DFT results

Crystal; System; Theory; Remark; Result
InGaZnO4 in the R3m structure with 25% Hf occupancy of the Ga positions (dopant density 3.1×10²¹ cm⁻³); crystal with Ga and Zn in separate layers, periodic array of neutral dopants, at the undoped r2SCAN lattice; r2SCAN; not checked against measurements; "mean linear strain ε_lin if the fixed-cell constraint were released 1.330 %; strain along the c axis if the cell were allowed to relax 1.169 %; relative change in lattice parameter perpendicular to c at zero stress 1.411 %; relative change in lattice parameter per unit dopant concentration 4.34 Å³; calculated E_g(strained) − E_g(unstrained) for the dopant-induced lattice strain alone -0.150 eV"
Ge:Pb (Fd-3m, [Pb] = 6.8×10²⁰ cm⁻³, 1.56% of Ge sites); periodic array of neutral dopants, at the undoped r2SCAN lattice; r2SCAN; -; "mean linear strain ε_lin if the fixed-cell constraint were released 0.348 %; relative change in lattice parameter per unit dopant concentration 5.09 Å³"
C2/m β-Ga2O3 with 2.5% Si substitution on the Ga sublattice (9.5×10²⁰ dopants/cm³); periodic array of neutral dopants, site beside 4 O, at the undoped r2SCAN lattice; r2SCAN; not checked against measurements; "mean linear strain ε_lin if the fixed-cell constraint were released 0.065 %; lattice strain along a if the cell were freed 0.261 %; lattice strain along b if the cell were freed -0.040 %; lattice strain normal to a and b if the cell were freed -0.026 %; relative change in lattice parameter per unit dopant concentration 0.68 Å³; calculated E_g(strained) − E_g(unstrained) for the dopant-induced lattice strain alone -0.016 eV"
InGaZnO4 in the R3m structure with 25% Si occupancy of the In positions (dopant density 3.1×10²¹ cm⁻³); crystal with Ga and Zn in separate layers, periodic array of neutral dopants, at the undoped r2SCAN lattice; r2SCAN; not checked against measurements; "mean linear strain ε_lin if the fixed-cell constraint were released -1.024 %; strain along the c axis if the cell were allowed to relax -0.522 %; relative change in lattice parameter perpendicular to c at zero stress -1.274 %; relative change in lattice parameter per unit dopant concentration -3.34 Å³; calculated E_g(strained) − E_g(unstrained) for the dopant-induced lattice strain alone 0.106 eV"
GaN (P63mc) with Zn on 2.08% of the Ga sites (9.2×10²⁰ cm⁻³); periodic array of neutral dopants, at the undoped r2SCAN lattice; r2SCAN; not checked against measurements; "mean linear strain ε_lin if the fixed-cell constraint were released 0.036 %; strain along the c axis if the cell were allowed to relax 0.079 %; relative change in lattice parameter perpendicular to c at zero stress 0.014 %; relative change in lattice parameter per unit dopant concentration 0.39 Å³; calculated E_g(strained) − E_g(unstrained) for the dopant-induced lattice strain alone -0.009 eV"
heavily germanium-doped 3C-SiC (F-43m) with 0.926% carbon-site substitution (4.5×10²⁰ cm⁻³); periodic array of neutral dopants, at the undoped r2SCAN lattice; r2SCAN; not checked against measurements; "mean linear strain ε_lin if the fixed-cell constraint were released 0.249 %; relative change in lattice parameter per unit dopant concentration 5.56 Å³; calculated E_g(strained) − E_g(unstrained) for the dopant-induced lattice strain alone 0.005 eV"
cubic SiC (3C, F-43m) with 3.12% of the silicon atoms replaced by antimony (1.5×10²¹ cm⁻³); periodic array of neutral dopants, at the undoped r2SCAN lattice; r2SCAN; not checked against measurements; "mean linear strain ε_lin if the fixed-cell constraint were released 0.444 %; relative change in lattice parameter per unit dopant concentration 2.94 Å³; calculated E_g(strained) − E_g(unstrained) for the dopant-induced lattice strain alone 0.009 eV"
β-Ga2O3 (C2/m) with Se on 2.78% of the O sites (1.6×10²¹ cm⁻³); periodic array of neutral dopants, site beside 3 Ga (1 of them tetrahedral), at the undoped r2SCAN lattice; r2SCAN; not checked against measurements; "mean linear strain ε_lin if the fixed-cell constraint were released 0.804 %; lattice strain along a if the cell were freed 0.359 %; lattice strain along b if the cell were freed 0.753 %; lattice strain normal to a and b if the cell were freed 1.301 %; relative change in lattice parameter per unit dopant concentration 5.07 Å³; calculated E_g(strained) − E_g(unstrained) for the dopant-induced lattice strain alone -0.194 eV"
β-phase Ga2O3 (C2/m) at a doping level of 3.2×10²¹ cm⁻³ (Cl substituting for 5.56% of the O atoms); periodic array of neutral dopants, site beside 3 Ga (1 of them tetrahedral), at the undoped r2SCAN lattice; r2SCAN; not checked against measurements; "mean linear strain ε_lin if the fixed-cell constraint were released 1.734 %; lattice strain along a if the cell were freed 1.954 %; lattice strain along b if the cell were freed 1.594 %; lattice strain normal to a and b if the cell were freed 1.654 %; relative change in lattice parameter per unit dopant concentration 5.47 Å³; calculated E_g(strained) − E_g(unstrained) for the dopant-induced lattice strain alone -0.417 eV"
P-substituted SiGe (F-43m, 1.56% P occupancy on the Ge site, 3.7×10²⁰ cm⁻³); ordered alloy, periodic array of neutral dopants, at the undoped r2SCAN lattice; r2SCAN; not checked against measurements; "mean linear strain ε_lin if the fixed-cell constraint were released -0.092 %; relative change in lattice parameter per unit dopant concentration -2.51 Å³; calculated E_g(strained) − E_g(unstrained) for the dopant-induced lattice strain alone -0.004 eV"
GaAs (F-43m) with Ge on 6.25% of the Ga sites (1.4×10²¹ cm⁻³); periodic array of neutral dopants, at the undoped r2SCAN lattice; r2SCAN; rough, as the carriers share unlike valleys; "mean linear strain ε_lin if the fixed-cell constraint were released 0.370 %; relative change in lattice parameter per unit dopant concentration 2.70 Å³"
Si:As (Fd-3m, [As] = 7.7×10²⁰ cm⁻³, 1.56% of Si sites); periodic array of neutral dopants, at the undoped r2SCAN lattice; r2SCAN; -; "mean linear strain ε_lin if the fixed-cell constraint were released -0.001 %; relative change in lattice parameter per unit dopant concentration -0.02 Å³"
heavily gallium-doped 3C-SiC (F-43m) with 1.56% carbon-site substitution (7.6×10²⁰ cm⁻³); periodic array of neutral dopants, at the undoped r2SCAN lattice; r2SCAN; not checked against measurements; "mean linear strain ε_lin if the fixed-cell constraint were released 0.425 %; relative change in lattice parameter per unit dopant concentration 5.63 Å³; calculated E_g(strained) − E_g(unstrained) for the dopant-induced lattice strain alone 0.008 eV"
Si (Fd-3m) with Al on 1.85% of the Si sites (9.2×10²⁰ cm⁻³); periodic array of neutral dopants, at the undoped r2SCAN lattice; r2SCAN; -; "mean linear strain ε_lin if the fixed-cell constraint were released 0.168 %; relative change in lattice parameter per unit dopant concentration 1.83 Å³"
GaN (P63mc) at a doping level of 2.7×10²¹ cm⁻³ (6.25% substitution of N by Si); periodic array of neutral dopants, at the undoped r2SCAN lattice; r2SCAN; not checked against measurements; "mean linear strain ε_lin if the fixed-cell constraint were released 1.555 %; strain along the c axis if the cell were allowed to relax 2.355 %; relative change in lattice parameter perpendicular to c at zero stress 1.155 %; relative change in lattice parameter per unit dopant concentration 5.66 Å³; calculated E_g(strained) − E_g(unstrained) for the dopant-induced lattice strain alone -0.352 eV"
bromine-doped 2H-MoSe2 (P63/mmc) at a doping level of 5.0×10²⁰ atoms/cm³ (1.56% Se-site substitution); bulk layered crystal, periodic array of neutral dopants, at the undoped r2SCAN+rVV10 lattice; r2SCAN+rVV10; "not checked against measurements; rough, as the carriers share unlike valleys"; "mean linear strain ε_lin if the fixed-cell constraint were released -0.030 %; strain along the c axis if the cell were allowed to relax -0.063 %; relative change in lattice parameter perpendicular to c at zero stress -0.014 %; relative change in lattice parameter per unit dopant concentration -0.59 Å³; calculated E_g(strained) − E_g(unstrained) for the dopant-induced lattice strain alone -0.003 eV"
InAs (F-43m) with Ge on 3.7% of the In sites (6.6×10²⁰ cm⁻³); periodic array of neutral dopants, at the undoped r2SCAN+rVV10 lattice; r2SCAN; "not checked against measurements; rough, as the carriers share unlike valleys"; "mean linear strain ε_lin if the fixed-cell constraint were released -0.066 %; relative change in lattice parameter per unit dopant concentration -1.01 Å³; calculated E_g(strained) − E_g(unstrained) for the dopant-induced lattice strain alone 0.011 eV"
Ge-substituted InP (F-43m, 1.56% Ge occupancy on the P site, 3.1×10²⁰ cm⁻³); periodic array of neutral dopants, at the undoped r2SCAN+rVV10 lattice; r2SCAN; not checked against measurements; "mean linear strain ε_lin if the fixed-cell constraint were released 0.066 %; relative change in lattice parameter per unit dopant concentration 2.15 Å³; calculated E_g(strained) − E_g(unstrained) for the dopant-induced lattice strain alone -0.012 eV"
Si:N (Fd-3m, [N] = 7.7×10²⁰ cm⁻³, 1.56% of Si sites); periodic array of neutral dopants, at the undoped r2SCAN lattice, site symmetry 3m; r2SCAN; another form is close in energy, and other methods may prefer it; "mean linear strain ε_lin if the fixed-cell constraint were released -0.457 %; relative change in lattice parameter per unit dopant concentration -5.90 Å³"
GaN (P63mc) with Cd on 2.08% of the Ga sites (9.2×10²⁰ cm⁻³); periodic array of neutral dopants, at the undoped r2SCAN lattice; r2SCAN; not checked against measurements; "mean linear strain ε_lin if the fixed-cell constraint were released 0.244 %; strain along the c axis if the cell were allowed to relax 0.294 %; relative change in lattice parameter perpendicular to c at zero stress 0.220 %; relative change in lattice parameter per unit dopant concentration 2.67 Å³; calculated E_g(strained) − E_g(unstrained) for the dopant-induced lattice strain alone -0.052 eV"
InGaZnO4 in the R3m structure with 25% Zr occupancy of the Ga positions (dopant density 3.1×10²¹ cm⁻³); crystal with Ga and Zn in separate layers, periodic array of neutral dopants, at the undoped r2SCAN lattice; r2SCAN; not checked against measurements; "mean linear strain ε_lin if the fixed-cell constraint were released 1.454 %; strain along the c axis if the cell were allowed to relax 1.253 %; relative change in lattice parameter perpendicular to c at zero stress 1.555 %; relative change in lattice parameter per unit dopant concentration 4.74 Å³; calculated E_g(strained) − E_g(unstrained) for the dopant-induced lattice strain alone -0.163 eV"
silicon-doped P6₃mc GaN with 1.39% substitution on the gallium sublattice (6.1×10²⁰ dopant atoms/cm³); periodic array of neutral dopants, at the undoped r2SCAN lattice; r2SCAN; not checked against measurements; "mean linear strain ε_lin if the fixed-cell constraint were released 0.001 %; strain along the c axis if the cell were allowed to relax 0.056 %; relative change in lattice parameter perpendicular to c at zero stress -0.026 %; relative change in lattice parameter per unit dopant concentration 0.02 Å³; calculated E_g(strained) − E_g(unstrained) for the dopant-induced lattice strain alone -0.003 eV"
S-substituted InAs (F-43m, 3.12% S occupancy on the As site, 5.6×10²⁰ cm⁻³); periodic array of neutral dopants, at the undoped r2SCAN+rVV10 lattice; r2SCAN; "not checked against measurements; rough, as the carriers share unlike valleys"; "mean linear strain ε_lin if the fixed-cell constraint were released 0.099 %; relative change in lattice parameter per unit dopant concentration 1.79 Å³; calculated E_g(strained) − E_g(unstrained) for the dopant-induced lattice strain alone -0.016 eV"
Si:B (Fd-3m, [B] = 9.2×10²⁰ cm⁻³, 1.85% of Si sites); periodic array of neutral dopants, at the undoped r2SCAN lattice; r2SCAN; -; "mean linear strain ε_lin if the fixed-cell constraint were released -0.530 %; relative change in lattice parameter per unit dopant concentration -5.78 Å³"